DFT results

compound; case; theory; d_max(Cl-Si) within the adsorbate [angstrom]; internal Si-Si bond length of the adsorbate [angstrom]
Si2Cl6 adsorbate on the Si termination of TaSi2(10-12) with an existing CH3O adlayer (6.5 CH3O nm⁻²); slab area 1.53 × 10⁻¹⁴ cm² per cell; rev-vdW-DF2; 2.05; 2.34